* ZnF2(110) (P42/mnm) covered by Mg2Sn(110) (Fm-3m): r²SCAN+rVV10 with HSE06 band edges VBM of Mg2Sn relative to ZnF2 6.15 eV, CBM of Mg2Sn relative to ZnF2 0.04 eV
* LaSi2/InGaAs2(110) interface: r²SCAN with HSE06 band edges (remark: this method failed a lab check: a barrier's change between two contacts on one III–V crystal; this method failed a lab check: a barrier's change between two nitrides or other such compounds on Si or Ge) n-type barrier height -0.16 eV, p-type barrier height 0.68 eV
* Ge2ON2(110) (Cmc21) covered by Nb2O5(100) (C2/c): r²SCAN+rVV10 with HSE06 band edges VBM of Nb2O5 relative to Ge2ON2 -0.47 eV, CBM of Nb2O5 relative to Ge2ON2 -0.83 eV
* W2C(010) (Pbcn) deposited on NbAu2(10-10) (P6/mmm): r²SCAN+rVV10 W_sep 5.50 J/m2, d_min (film–substrate) 2.10 Å, contact potential -0.13 eV
* I4/mmm Ca4Bi2O(001) on Pa-3 SrN2O6(100): r²SCAN+rVV10 with HSE06 band edges VBM of Ca4Bi2O relative to SrN2O6 5.47 eV, CBM of Ca4Bi2O relative to SrN2O6 0.61 eV
* ZrO2(110) (Fm-3m) covered by K3OI(100) (Pm-3m): r²SCAN+rVV10 with HSE06 band edges VBM of K3OI relative to ZrO2 0.42 eV, CBM of K3OI relative to ZrO2 -2.22 eV
* HfPt3/GaAs(110) interface: r²SCAN with HSE06 band edges (remark: this method failed its lab check) n-type barrier height 0.52 eV, p-type barrier height 0.71 eV
* P-3m1 CaMg2Sb2(0001) on Cc Cu2SiSe3(010): r²SCAN+rVV10 with HSE06 band edges VBM of CaMg2Sb2 relative to Cu2SiSe3 0.65 eV, CBM of CaMg2Sb2 relative to Cu2SiSe3 0.41 eV
* AlTi4N3(0001) (P63/mmc) deposited on Ba5Ta4O15(0001) (P-3m1): r²SCAN+rVV10 d_min (film–substrate) 2.03 Å, interfacial dipole energy 3.12 eV
* PbTiO3(100) (P4mm) covered by AlInAs2(100) (P-4m2) [zincblende (110)]: r²SCAN+rVV10 with HSE06 band edges VBM of AlInAs2 relative to PbTiO3 1.86 eV, CBM of AlInAs2 relative to PbTiO3 0.41 eV
* R-3m LaCuO2(01-12) on R-3 ScCl3(0001): r²SCAN+rVV10 with HSE06 band edges VBM of LaCuO2 relative to ScCl3 3.37 eV, CBM of LaCuO2 relative to ScCl3 2.04 eV
* BaAgSb(11-20) (P63/mmc) covered by RbLaS2(10-14) (R-3m): r²SCAN+rVV10 with HSE06 band edges VBM of RbLaS2 relative to BaAgSb -2.36 eV, CBM of RbLaS2 relative to BaAgSb 0.71 eV
* Nb6C5/diamond(110) interface: r²SCAN with HSE06 band edges (remark: this method failed its lab check) n-type barrier height 4.31 eV, p-type barrier height 0.98 eV
* Al0.5La0.5O1.29N0.14/GaN gate stack: r²SCAN with hybrid band edges (remark: a learned potential made the glass; this method failed a lab check: barrier for electrons) CBM of Al0.5La0.5O1.29N0.14 relative to GaN 2.151 eV
* SnO2(100) (P42/mnm) deposited on K2PtCl4(111) (P4/mmm): r²SCAN+rVV10 W_sep 0.39 J/m2, d_min (film–substrate) 2.69 Å, interfacial dipole energy 0.88 eV
* Ni3N(0001) (P6322) deposited on LaAlO3(01-12) (R-3c): r²SCAN+rVV10 d_min (film–substrate) 1.86 Å